When acetic acid adsorbed on a free monolayer of MoS2 (coverage 0.72 per nm², intact) is calculated with r2SCAN+rVV10, the closest-contact distance between adsorbate C and surface S atoms not bonded to each other is 3.22 Å, the largest C-H bond length change, adsorbed minus free molecule is 0.007 Å, the largest C-O bond length change, adsorbed minus free molecule is -0.003 Å and the largest O-H bond length change, adsorbed minus free molecule is 0.002 Å.